compound & space group & system & theory & result \\
\hline
MnFeF$_{6}$ & C2/c & - & r²SCAN+U & modulus of rigidity 33 GPa; Young modulus 71 GPa \\
Ge$_{3}$Se$_{4}$ & C2/m & - & r²SCAN+rVV10 & mass per unit volume 4.74 g/cm3; formation energy ΔE$_{cp}$ relative to the most competing phases 7 meV/atom; E$_{coh}$ 3.54 eV per atom \\
ZnCr$_{2}$ZrSe$_{6}$ & Pmc2$_{1}$ & - & r²SCAN+rVV10 & volume 22.2 Å^3/atom \\
Ba$_{4}$TiAs$_{4}$ & P$\bar{4}$3n & - & HSEsol & formation enthalpy -1.28 eV per atom \\
RhZrSbSe$_{5}$ & Pnma & - & r²SCAN+rVV10 & mass per unit volume 5.99 g/cm3; formation energy ΔE$_{cp}$ relative to the most competing phases 70 meV/atom; E$_{coh}$ 4.33 eV per atom; density of states at the Fermi energy 0.08 per eV per atom \\
CoTiW$_{2}$S$_{6}$ & Pmmn & - & r²SCAN+rVV10 & max. atomic moment 1.72 μB; net magnetization 0.00 T; Fermi-level spin polarization magnitude 0.00 %; magnetic energy difference ΔE = E$_{other}$ − E$_{FM}$ (lowest-energy other order) -80 meV per magnetic atom \\
TiGe3N5 & R-3m & - & DFT (r2SCAN) & formation enthalpy -0.48 eV per atom \\
VPd$_{5}$ & C2/m & - & DFT (r2SCAN) & K$_{0}$ 181 GPa \\
Sc$_{6}$Si & R$\bar{3}$ & - & DFT (r2SCAN) & max. atomic moment 0.18 μB; net magnetization 0.00 T; Fermi-level spin polarization magnitude 0.00 %; magnetic energy difference ΔE = E$_{other}$ − E$_{FM}$ (lowest-energy other order) -25.5 meV per magnetic atom \\
YPtAuCd & F$\bar{4}$3m & compare: mixture & BEEF-vdW against the same mixture relaxed again & formation energy from competing phases (BEEF-vdW) -1 meV/atom \\
ordered MnCd$_{0.5}$Zn$_{0.5}$ & Fm$\bar{3}$m & - & DFT (r2SCAN) & total magnetic moment per atom 0.00 μB per atom \\
MoMnP & Pnma & - & DFT (r2SCAN) & max. atomic moment 2.33 μB; net magnetization 0.00 T; Fermi-level spin polarization magnitude 0.00 %; magnetic energy difference ΔE = E$_{other}$ − E$_{FM}$ (lowest-energy other order) -79 meV per magnetic atom \\